Formula  Symmetry  experimental value  Functional  Result
tetragonal LaTh₂SbO₄  No. 123  -  DFT-r2SCAN  volume per atom 19.0 A^3/atom
orthorhombic Pd₈P(012) surface  No. 62  -  DFT-r2SCAN  surface energy per unit area 1.36 J m⁻²
InN  -  band gap 0.7 eV (300 K, direct)  DFT-HSE06  calculated minimum direct band gap 0.71 eV
monoclinic Li₆SnGe₂O₉  No. 12  -  DFT-r2SCAN  total magnetic moment per atom 0.00 μB/atom